{"compound": "ordered Ba₀.₅Ca₁.₅Zn", "space_group": "No. 99", "system": "cell parameters taken from BaSr₃Zn₂", "method": "HSE06", "remark": "without LO-TO splitting", "maximum zone-center phonon frequency (no LO-TO splitting) [cm^-1]": 130}
{"compound": "Cd2TiSe2S2", "space_group": "Fmm2", "method": "LAK", "cell volume per atom [A^3/atom]": 28.8}
{"compound": "ordered Mg₀.₂Cd₀.₄Hg₀.₄Se", "space_group": "No. 119", "system": "uniaxial strain ε = -1.2% along [110]", "method": "r2SCAN", "cell volume per atom [A^3/atom]": 28.5}
{"compound": "CsKBrI", "space_group": "R3m", "method": "PBEsol+D3", "mh* (harmonic average over directions) [m_0]": 1.302, "Voigt–Reuss–Hill shear modulus [GPa]": 7.46, "modulus of elasticity (Hill average) [GPa]": 19.37, "elastic stiffness c11 [GPa]": 25.03, "elastic stiffness c12 [GPa]": 9.12}
{"compound": "Pb4S2SeTe", "space_group": "R3m", "method": "MACE-MPA-0 (machine-learned potential)", "elastic stiffness c44 [GPa]": 31.47, "ν (Hill average)": 0.287, "polycrystalline longitudinal sound velocity [km s⁻¹]": 3.103, "transverse acoustic velocity vT in polycrystalline form [km s⁻¹]": 1.696, "ΘD (elastic) [K]": 181.3}
{"compound": "Co₂NiCu₃Sn₆", "space_group": "No. 148", "method": "PBEsol", "cell volume per atom [A^3/atom]": 17.3}
{"compound": "Pd₃CuAu₂In₆", "space_group": "No. 148", "method": "r²SCAN+D3(BJ)+SOC", "calculated bandgap [eV]": 0.00}
{"compound": "K₂MgZn₂Se₄", "space_group": "No. 12", "method": "r2SCAN", "calculated density [g/cm3]": 4.027, "⟨dNN⟩ [Å]": 2.670, "a [Å]": 15.56, "b lattice parameter [Å]": 3.984, "c-axis lattice parameter [Å]": 7.710, "lattice angle β of the conventional cell [deg]": 108.7}
{"compound": "EuCa₃Zn₂", "space_group": "No. 99", "method": "PBEsol+U", "density of states within about 0.2 eV of the Fermi energy [states/eV per atom]": 0.746, "spin polarization near the Fermi level [%]": 0.55, "maximum site-projected spin moment [μB]": 6.783}
{"compound": "YScF₆", "space_group": "No. 225", "method": "r2SCAN", "remark": "doubtful", "electron band mass [m_0]": 2.11}
{"compound": "TaMoCo₆", "space_group": "No. 187", "method": "SCAN", "calculated bandgap [eV]": 0.00}
{"compound": "Sn2GeSi", "space_group": "P3m1", "method": "r2SCAN", "E_form [eV atom⁻¹]": 0.21}
{"compound": "ScNi₂P₂", "space_group": "No. 139", "method": "LDA", "cell volume per atom [A^3/atom]": 12.5}
{"compound": "ordered Ga₀.₂Al₀.₈N", "space_group": "No. 87", "system": "at 8 gigapascals", "method": "HLE17", "calculated bandgap [eV]": 4.11}
{"compound": "Pd5In2Cu", "space_group": "I4/mmm", "method": "r2SCAN", "remark": "doubtful", "density of states within about 0.2 eV of the Fermi energy [states/eV per atom]": 0.363}
{"compound": "In₇PAs₆", "space_group": "No. 160", "method": "HSE06", "E_form [eV atom⁻¹]": -0.36}